Formula & Space group & Case & Functional & Remark & Result & experiment \\
\hline
tetradymite-type Sb$_{2}$SeTe$_{2}$ & - & neutral selenium-site vacancy (V$_{\mathrm{Se}}$), 35-atom cell, from the pure elements & PBE+D3(BJ) & - & defect formation enthalpy ΔH$_{f}$ 2.09 eV & - \\
4H-SnS2 & P63mc & sheet, 1 layer & PET-OMAD-S+D3(BJ) (machine-learned potential) & - & E$_{form}$ -0.48 eV/atom & - \\
W$_{3}$MoSSe$_{7}$ & P3m1, trigonal & - & PBE+D3(BJ) & - & cell parameter a 3.263 angstrom; lattice constant c 25.40 angstrom & - \\
BiSbTe$_{3}$ & - & neutral bismuth-on-antimony antisite defect (Bi$_{\mathrm{Sb}}$) in a sheet, 20-atom cell & DFT (LDA) & - & E$_{vac}$ − E$_{CBM}$ 4.49 eV & - \\
CsCl & Pm-3m & (110) surface, 11.2 Å film & PBE+D4 & - & ionization energy 5.16 eV & CsCl (Pm-3m): ionisation energy = 7.71 eV (photoelectric threshold) \\
nickel monoboride & - & slab model of the (001) surface, about 9 Å thick, with Al for the outermost B & DFT-PBEsol & - & density of states within about 0.2 eV of the Fermi energy 0.429 states/eV per atom & - \\
GeSi$_{5}$(11$\bar{2}$0) surface & P3m1, trigonal & 7.8 Å film, hydrogen-capped & PBE0@PBE & - & theoretical minimum direct band gap 2.511 eV & - \\
VSnS$_{2}$Se$_{2}$ & Pm, monoclinic & - & PBE+D3(BJ) & - & E$_{form}$ -0.54 eV/atom & - \\
WZrSeTe3 & P3m1 & Nb substituting for Zr, 1 in 4 & optB88-vdW & - & density of states within about 0.4 eV of the Fermi energy 0.493 states/eV per atom & - \\
hexagonal nickel monoselenide & P6$_{3}$/mmc, hexagonal & iron atom occupying a nickel lattice site (Fe$_{\mathrm{Ni}}$), 1 in 16 & DFT (LDA) & doubtful & ΔE$_{sub}$ 0.28 eV & - \\
beta-NaFeO2-type magnesium silicon nitride & - & - & DFT-PBE & - & theoretical widest DOS gap near the Fermi level E$_{F}$ 4.318 eV; theoretical energy gap between occupied and unoccupied states 4.318 eV & band gap = 5.6 eV (X-ray emission and absorption) \\
Ti$_{2}$Si$_{3}$C$_{5}$ & R3m, rhombohedral & nitrogen atom occupying a carbon lattice site (N$_{\mathrm{C}}$) (site 3 of 5), 6.67% N & DFT-PBEsol & - & cell parameter a 3.146 angstrom; lattice constant c 39.42 angstrom; ⟨d$_{NN}$⟩ (dopant site, 4-fold coordination) 1.938 angstrom; per-atom volume change ΔV/V$_{0}$ -0.615 % & - \\
bcc vanadium metal(110) surface & - & 6.4 Å film & EAM (force field) & - & specific surface energy 2.12 J/m^2 & V (bcc, Im-3m): mean surface energy = 2.5 J/m² \\
Zr$_{4}$CN(100) surface & Cmmm, orthorhombic & 7.6 Å film & WC & doubtful: it includes the strain energy of another functional's geometry & specific surface energy 2.45 J/m^2 & - \\
ordered In$_{0.4}$Ga$_{0.6}$As & C2, monoclinic & - & HSE06@PBE & - & theoretical minimum direct band gap 0.729 eV & In0.4Ga0.6As (alloy, F-43m): band gap = 0.9 eV (polycrystal, direct, n-type, extrapolated to 0 K, optical absorption) \\
AlIn & P4/mmm & - & DFT-PBEsol & - & density 5.604 g cm⁻³; mean distance to the closest neighbouring atom 3.020 angstrom; mean separation ⟨d⟩ between aluminum and its 12 closest neighbors 3.101 angstrom; mean separation ⟨d⟩ between indium and its 12 closest neighbors 3.101 angstrom & - \\
titanium monoboride(001) surface & Pnma, orthorhombic & 9.1 Å film & DFT-PBEsol & - & electron work function 3.72 eV & - \\
Mo$_{2}$RuIrO$_{8}$ & P2/m, monoclinic & - & DFT-r2SCAN & - & density 7.761 g cm⁻³; mean distance to the closest neighbouring atom 1.959 angstrom; cell parameter a 4.725 angstrom; unit cell dimension b 2.937 angstrom; lattice constant c 9.455 angstrom; lattice angle β of the conventional cell 90.80 deg & - \\
ordered InSe$_{0.875}$S$_{0.125}$ & Pm, monoclinic & - & DFT (LDA) & doubtful: it includes the strain energy of another functional's geometry & E$_{form}$ -0.49 eV/atom & - \\
W$_{2}$Mo$_{2}$S$_{5}$Se$_{3}$ & Cm, monoclinic & - & PBE+D3(BJ) & - & cell parameter a 25.40 angstrom; unit cell dimension b 3.202 angstrom; lattice constant c 5.536 angstrom & - \\
CoNi3B2 & Fmm2 & (110) surface, 5.4 Å film & DFT-PBEsol & - & magnetization M 0.15 μB per atom & - \\
bismuth orthoniobate & Pmn2$_{1}$, orthorhombic & - & SevenNet-0 (machine-learned potential) & - & E$_{form}$ -1.92 eV/atom & - \\
WCrSe$_{4}$ & P$\bar{6}$m2, hexagonal & bromine atom occupying a selenium lattice site (Br$_{\mathrm{Se}}$) (next to 3 W), 1 in 16 & LAK & doubtful & total spin magnetic moment of the cell 9 Bohr magnetons; maximum local spin moment 2.685 Bohr magnetons & - \\
rhombohedral graphite (C) & R-3m & neutral C vacancy, under -0.75% of biaxial strain in the (0001) plane, 32-atom cell, from the pure elements & MACE-MPA-0 (machine-learned potential) & doubtful: it includes the strain energy of another functional's geometry & defect formation enthalpy ΔH$_{f}$ 7.03 eV & C (graphite, P63/mmc): vacancy formation energy = 7 eV (for C) \\